{"formula": "Si0.5Ge0.5(100)-(2×1), with one H on each dimer atom", "case": "etch step (*Ge)2SiF2 + HF(g) + H2O(g) → (*Ge)SiF3 + *GeH + H2O(g) (HF breaking the Si-Ge back bond, with H2O as the proton's relay; once the site has reacted with 1 HF), at a site where one Si atom starts bonded to F at 1.60, F at 1.60, Ge at 2.37, Ge at 2.37 Å, 1.22 nm² cell", "xc": "HSE06-D3(BJ)//r2SCAN+rVV10", "remark": "r2SCAN+rVV10 missed its lab check on barriers; a higher saddle may lie on the way; one random arrangement of the alloy; the saddle covers only a later part of the step; the saddle covers only part of the step", "reverse barrier (from the adsorbed products) [eV]": 1.48}
{"formula": "a Si dangling bond (backed by two C and one N) near the interface of nitrided SiO2 on 4H-SiC(11-20)", "case": "0.6 Å into the 4H-SiC from interface 1, total charge 0, reaction: Si-F + H2O → Si-OH + HF", "xc": "r2SCAN", "remark": "one path at one site in one model; an end point may not be fully relaxed; not checked against measurements", "reverse barrier [eV]": 0.41}
{"formula": "fluorinated monoclinic ZrO2(-111), with 18.0 F per nm²", "case": "etch step HCl(g) → Cl (on 1 Zr) + H (on 1 O) (HCl splitting its H-Cl bond, starting over Zr and O), 1.33 nm² supercell", "xc": "HSE06-D3(BJ)//r2SCAN+rVV10", "remark": "not checked against measurements; a higher saddle may lie on the way; the saddle covers only a later part of the step; the saddle covers only part of the step; the surface is metastable, as it has a lower form", "reverse barrier [eV]": 0.10}
{"formula": "hydroxylated beta-Ga₂O₃ (010) surface with 5.8 terminal and 5.8 bridging OH groups per square nanometre", "case": "reaction O-GaMe2* + O → O-GaMe(CH2)* + OH (hydrogen abstraction by a radical; following O-H* + GaMe3 → O-GaMe2* + CH4; the grafted Ga is bonded to one O and one OH of the surface), surface cell area 1.37 nm²", "xc": "r2SCAN+rVV10", "remark": "not checked against measurements; a spin crossing wasn't calculated; its electronic state is in doubt", "reverse barrier (from the adsorbed products) [eV]": 0.74, "overall barrier (largest rise from any state to a later one, desorption included) [eV]": 0.70}
{"formula": "model 2 of the a-SiO₂/a-InGaZnO₄ interface with a nearby oxygen vacancy", "case": "2.1 Å into the amorphous InGaZnO4 from interface 2, total charge 0, reaction: the O vacancy + H2 → 2 H on its cations", "xc": "RPBE", "remark": "one path at one site in one model; the H2 is bound to the site; not checked against measurements", "reverse barrier [eV]": 0.71}
{"formula": "Si dangling bond (three O back bonds) near the SiO₂/Si(001) interface (model 2)", "case": "2.6 Å into the amorphous SiO2 from interface 1, total charge 0, reaction: Si• + H2 → Si-H + H", "xc": "r2SCAN+rVV10", "remark": "one path at one site in one model; the products have a lower arrangement; the same calculation in HSE06 missed its lab check", "reverse barrier [eV]": 0.22}
{"formula": "an N dangling bond (backed by two Si) near the interface of Si3N4 on the polar faces of GaN", "case": "5.5 Å into the amorphous Si3N4 from interface 1, the Ga face, (0001), of GaN against Si3N4, total charge 0, reaction: N• + H2 → N-H + H", "xc": "LC-ωPBE", "remark": "one path at one site in one model; an end point may not be fully relaxed; more than one step, with one saddle converged; the path dips below its end; not checked against measurements", "reverse barrier [eV]": 1.25}
{"formula": "β-Si₃N₄(0001) with a mixed termination of 6.0 NH₂ nm⁻² and 6.0 NH nm⁻²", "case": "etch step (*N)2(*NH)SiCl + H2O(g) → (*N)2SiCl(OH)···*NH2 (H2O adding across the Si-N back bond (to *NH)), 1.50 nm² supercell", "xc": "rev-vdW-DF2//r2SCAN+rVV10", "remark": "r2SCAN+rVV10 missed its lab check on barriers; other bonds change too; the product isn't quite the equation's", "reverse barrier [eV]": 2.31}
{"formula": "α-cristobalite SiO₂(101) slab terminated by 4.9 single Si–OH groups per nm² of surface", "case": "etch step (*CH2)SiF2(CH3) + HF(g) + NH3(g) → *CH3 + NH3(g) + SiF3(CH3)(g) (HF breaking the last Si-C back bond, with NH3 as the proton's relay), 1.63 nm² supercell", "xc": "r2SCAN+rVV10", "remark": "this method missed its lab check on barriers; a higher saddle may lie on the way; the saddle covers only a later part of the step; the saddle covers only part of the step", "reverse barrier (from the adsorbed products) [eV]": 2.05}
{"formula": "oxygen vacancy (V_O) close to the interface of arsenic-terminated In₀.₅Ga₀.₅As(001) with Al₂O₃", "case": "1.8 Å into the amorphous Al2O3 from interface 1, the upper As-terminated (001) face of In0.5Ga0.5As against Al2O3, total charge +1, reaction: H in the O vacancy → the vacancy + H on a nearby anion", "xc": "HISS", "remark": "one path at one site in one model; an end point may not be fully relaxed; may include a change elsewhere in the stack; more than one step, with one saddle converged; the path dips below its end; not checked against measurements", "reverse barrier [eV]": 0.72}
{"formula": "a regular Si-Si bond near the interface of SiO2 on Si0.75Ge0.25(001) strained to Si", "case": "1.6 Å into the Si0.75Ge0.25 from interface 1, total charge 0, reaction: Si-Si + H2 → Si-H + H-Si", "xc": "r2SCAN", "remark": "one path at one site in one model; not checked against measurements", "reverse barrier [eV]": 1.58}
{"formula": "dangling bond on an As atom bonded to three Ga, near the HfO₂–GaAs(110) interface", "case": "1.3 Å into the GaAs from interface 1, the upper (110) face of GaAs against HfO2, total charge 0, reaction: As• + H2 → As-H + H", "xc": "HISS", "remark": "one path at one site in one model; the released atom ends up bonded, not free; an end point may not be fully relaxed; not checked against measurements", "reverse barrier [eV]": 0.15}
{"formula": "H-terminated 4H-SiC(0001) (one H per surface Si atom)", "case": "etch step (*C)2SiF2 + HF(g) → (*C)SiF3 + *CH (HF breaking the Si-C back bond; once the site has reacted with 1 HF), 0.98 nm² supercell", "xc": "RPBE//r2SCAN+rVV10", "remark": "r2SCAN+rVV10 missed its lab check on barriers; on the hexagonally stacked one of this polytype's two terraces; other bonds change too", "reverse barrier [eV]": 2.87}
{"formula": "O vacancy near the interface of amorphous Al₂O₃ on bixbyite In₂O₃(001)", "case": "2.5 Å into the bixbyite In2O3 from interface 2, total charge +1, reaction: H in the O vacancy → the vacancy + H on a nearby anion", "xc": "HSE06", "remark": "one path at one site in one model; the products have a lower arrangement; not checked against measurements", "reverse barrier [eV]": 0.77, "reaction energy (final less initial state) [eV]": 1.00}
{"formula": "clean Si(001)-2×1", "case": "reaction BH3(g) → BH2* + H* (dissociative adsorption; BH2 goes to the Sb atom and H to the Si atom) at the two atoms of one dimer (bare Si and bare Sb), 2.36 nm² cell", "xc": "RPBE//r2SCAN+rVV10", "remark": "r2SCAN+rVV10 missed its lab check on barriers; a higher saddle may lie on the way; other bonds change too", "reverse barrier [eV]": 0.77}
{"formula": "O vacancy near the interface of La-doped HfO2/SiO2 on Si(001)", "case": "1.8 Å into the amorphous HfO2 from interface 2, the first interface of SiO2 with HfO2, total charge +1, reaction: H in the O vacancy → the vacancy + H on a nearby anion", "xc": "r2SCAN", "remark": "one path at one site in one model; the products have a lower arrangement; not checked against measurements", "reverse barrier [eV]": 0.69, "reaction energy (final less initial state) [eV]": 2.45}
{"formula": "AlN(0001), with NH2 on three in four of the top Al atoms and NH3 on the rest", "case": "etch step *Al + *NH2 + HF(g) → *Al-F + NH3(g) (HF turning NH2 into NH3), 1.00 nm² cell", "xc": "HSE06-D3(BJ)//r2SCAN+rVV10", "remark": "not checked against measurements; a higher saddle may lie on the way; the polar slab has an unscreened field; the saddle covers only a later part of the step; the saddle covers only part of the step", "reverse barrier (from the adsorbed products) [eV]": 1.10}
{"formula": "vacant O site near the junction of Si₄O₅N₂ with the (001) surface of Si", "case": "4.7 Å into the amorphous Si4O5N2 from interface 1, total charge +1, reaction: among the atoms of Si-H-Si, a step that breaks Si-H and forms N-H", "xc": "HSE06", "remark": "one path at one site in one model; a more direct path may be much lower; the products have a lower arrangement; not checked against measurements", "reverse barrier [eV]": 1.14}
{"formula": "amorphous InGaZnO₄ with a surface OH concentration of 6.9 × 10¹⁴ cm⁻²", "case": "etch step *In + *OH + HF(g) + NH3(g) → *In-F + H2O(g) + NH3(g) (HF turning OH into H2O, with NH3 as the proton's relay, with its F going to In), surface unit cell of 1.16 nm²", "xc": "r2SCAN+rVV10", "remark": "not checked against measurements; a barrierless path may exist; a higher saddle may lie on the way; one patch of a glass that a learned potential made; the saddle covers only a later part of the step; the saddle covers only part of the step; the surface is metastable, as it has a lower form", "reverse barrier (from the adsorbed products) [eV]": 0.11}
{"formula": "Si(100)-(2×1), with one Cl on each dimer atom", "case": "etch step (*O)(*Si)(*SiCl)SiCl + Cl2(g) → (*O)(*Si)SiCl2 + *SiCl2 (Cl2 breaking the Si-Si dimer bond; O inserted in one of its back bonds), 1.18 nm² cell", "xc": "HSE06-D3(BJ)//r2SCAN+rVV10", "remark": "r2SCAN+rVV10 missed its lab check on barriers; a lower path may exist; the molecule's second half may instead land elsewhere or escape", "reverse barrier [eV]": 2.84}
{"formula": "an O vacancy near the interface of amorphous Al2O3 on β-Ga2O3(-201)", "case": "1.1 Å into the β-Ga2O3 from interface 1, total charge +1, reaction: H in the O vacancy → the vacancy + H on a nearby anion", "xc": "HISS", "remark": "one path at one site in one model; the products have a lower arrangement; not checked against measurements", "reverse barrier [eV]": 0.44, "reaction energy (final less initial state) [eV]": 1.33}
{"formula": "clean GaAs(111)B-2×2", "case": "reaction Ga(CH3)3(g) → Ga(CH3)2* + CH3* (dissociative adsorption) at two atoms of one trimer (bare As and bare As), 1.66 nm² cell", "xc": "RPBE//r2SCAN+rVV10", "remark": "r2SCAN+rVV10 missed its lab check on barriers; other bonds change too", "reverse barrier [eV]": 0.51}
{"formula": "hydrogen-passivated Ge(100)-2×1 surface with one hydrogen atom on each dimer atom", "case": "etch step (*Ge)GeF3 + HF(g) + H2O(g) → *GeH + GeF4(g) + H2O(g) (HF breaking the last Ge-Ge back bond, with H2O as the proton's relay; once the site has reacted with 2 HF), 1.28 nm² supercell", "xc": "rev-vdW-DF2//r2SCAN+rVV10", "remark": "r2SCAN+rVV10 missed its lab check on barriers; may include the relief of strain in an etched pit", "reverse barrier (from the adsorbed products) [eV]": 0.95}
{"formula": "a regular O atom near the interface of amorphous Al2O3 on amorphous InGaZnO4", "case": "6.6 Å into the amorphous InGaZnO4 from interface 2, total charge +1, reaction: O-H → H on another O, sought towards the channel's middle", "xc": "r2SCAN", "remark": "one path at one site in one model; may include a change elsewhere in the stack; the products have a lower arrangement; not checked against measurements", "reverse barrier [eV]": 0.59, "reaction energy (final less initial state) [eV]": 0.65}
{"formula": "threefold-coordinated Ge atom bonded to two Ge and one O, close to the Al₂O₃/Ge(001) interface", "case": "0.3 Å into the Ge from interface 2, the lower (001) face of Ge against Al2O3, total charge 0, reaction: Ge• + HF → Ge-F + H", "xc": "HSE06", "remark": "one path at one site in one model; the released atom ends up bonded, not free; not checked against measurements", "reverse barrier [eV]": 0.21}
{"formula": "silicon dangling bond back-bonded to three silicon atoms near the interface of Al₂O₃ with Si(001)", "case": "0.9 Å into the Si from interface 1, the upper (001) face of Si against Al2O3, total charge 0, reaction: Si• + H2O → Si-OH + H", "xc": "r2SCAN", "remark": "one path at one site in one model; the bonds that change differ from those named; the released atom ends up bonded, not free; not checked against measurements", "reverse barrier [eV]": 1.93}
{"formula": "near-interface Si dangling-bond defect (two Ge neighbors, one O neighbor) in HfO₂/SiO₂/strained Si₀.₇₅Ge₀.₂₅(001) (lattice-matched in plane to Si)", "case": "0.4 Å into the Si0.75Ge0.25 from interface 4, the lower (001) face of Si0.75Ge0.25 against SiO2, total charge 0, reaction: Si• + NH3 → Si-NH2 + H", "xc": "r2SCAN+rVV10", "remark": "one path at one site in one model; the bonds that change differ from those named; the end was held apart, and is no minimum; the released atom ends up bonded, not free; a doubtful saddle; no saddle lies above both ends; not checked against measurements", "reverse barrier [eV]": 0.00}
{"formula": "ScF3(100) at its fivefold site", "case": "ligand transfer F* + HCl → Cl* + HF, which hands Cl to a top Sc atom (originally bonded to 5 F), 1.62 nm² cell", "xc": "HSE06-D3(BJ)//r2SCAN+rVV10", "remark": "r2SCAN+rVV10 missed its lab check on barriers; a barrierless path may exist; a higher saddle may lie on the way; a lower path may exist; the saddle covers only a later part of the step; the saddle covers only part of the step; the saddle may be that of another motion", "reverse barrier (from the adsorbed products) [eV]": 0.29}
{"formula": "Si•(Si₂Ge) dangling bond near the HfO₂/SiO₂/Si₀.₅Ge₀.₅(001) interface with the Si₀.₅Ge₀.₅ held to the Si in-plane lattice", "case": "0.6 Å into the Si0.5Ge0.5 from interface 4, the lower (001) face of Si0.5Ge0.5 against SiO2, total charge 0, reaction: Si• + H2 → Si-H + H", "xc": "r2SCAN+rVV10", "remark": "one path at one site in one model; the released atom ends up bonded, not free; the products have a lower arrangement; the same calculation in HSE06 missed its lab check", "reverse barrier [eV]": 0.76, "reaction energy (final less initial state) [eV]": 0.23}
{"formula": "O-vacancy defect near the interface of an amorphous ZrO₂ film on amorphous Al₂O₃", "case": "0.1 Å into the amorphous Al2O3 from interface 1, total charge +1, reaction: H in the O vacancy → the vacancy + H on a nearby anion", "xc": "r2SCAN", "remark": "one path at one site in one model; an end point may not be fully relaxed; not checked against measurements", "reverse barrier [eV]": 0.60}
{"formula": "a regular O atom near the interface of amorphous Al2O3 on amorphous InGaZn4O7", "case": "0.2 Å into the amorphous Al2O3 from interface 1, total charge +1, reaction: O-H → H on another O, sought towards the channel's middle", "xc": "HSE06", "remark": "one path at one site in one model; not checked against measurements", "reverse barrier [eV]": 1.29}
{"formula": "twofold-coordinated N with a dangling bond (bonded to two Si) near the Si₂N₂O/Si(001) interface", "case": "0.9 Å into the amorphous Si2N2O from interface 1, total charge 0, reaction: N-H → bare N + H in a nearby bond", "xc": "HSE06", "remark": "one path at one site in one model; the atom ends bonded to another, not bare; the bonds that change differ from those named; not checked against measurements", "reverse barrier [eV]": 2.06, "reaction energy (final less initial state) [eV]": 0.55}